Calculated properties

We ran HSE06 on Co4AmO8 in C2/m and found that its maximum absolute site-projected moment within Am spheres is 4.79 μB. We ran HSE06 on Ce2O11Te4 in C2/c, monoclinic and found that its maximum absolute site-projected moment within Ce spheres is 0.94 μB. When NaO4PbPd in C2/c, monoclinic is calculated with HSE06, the maximum absolute site-projected moment within Pd spheres is 0.56 μB and the maximum absolute site-projected moment within O spheres is 0.17 μB. We ran HSE06 on CuF6Zn2 in P42/mnm, tetragonal and found that its maximum absolute site-projected moment within Cu spheres is 0.84 μB. When K3Ag2HP4O14 in P-1 is calculated with HSE06, the maximum absolute site-projected moment within Ag spheres is 0.55 μB. When Br12CTi6 in P-1, triclinic is calculated with HSE06, the maximum absolute site-projected moment within Ti spheres is 0.88 μB. We ran HSE06 on KBaFe2Br8 in P1 and found that its maximum absolute site-projected moment within Fe spheres is 3.92 μB and its maximum absolute site-projected moment within Br spheres is 0.14 μB. We ran HSE06 on AcCoKO4 in P21/m, monoclinic and found that its maximum absolute site-projected moment within Co spheres is 3.04 μB and its maximum absolute site-projected moment within O spheres is 0.43 μB. When RbGaUCl6 in P-31c is calculated with HSE06, the maximum absolute site-projected moment within U spheres is 1.88 μB. We ran HSE06 on Cr2O6SnZn in R3, rhombohedral and found that its maximum absolute site-projected moment within Cr spheres is 2.48 μB. We ran HSE06 on Cl2F2NaTi in C2/c, monoclinic and found that its maximum absolute site-projected moment within Ti spheres is 0.66 μB. When O12Pa3PbRb4 in Im-3m, cubic is calculated with HSE06, the maximum absolute site-projected moment within O spheres is 0.12 μB. When AuO6RhSr2 in C2/m, monoclinic is calculated with HSE06, the maximum absolute site-projected moment within Rh spheres is 0.89 μB and the maximum absolute site-projected moment within O spheres is 0.39 μB. When Cu2La2O5 in P-1, triclinic is calculated with HSE06, the maximum absolute site-projected moment within Cu spheres is 0.70 μB and the maximum absolute site-projected moment within O spheres is 0.15 μB. We ran HSE06 on CuLaO4Sr in I4mm, tetragonal and found that its maximum absolute site-projected moment within Cu spheres is 0.98 μB and its maximum absolute site-projected moment within O spheres is 0.17 μB. We ran HSE06 on TlRhF5 in C2/c and found that its maximum absolute site-projected moment within Rh spheres is 0.58 μB.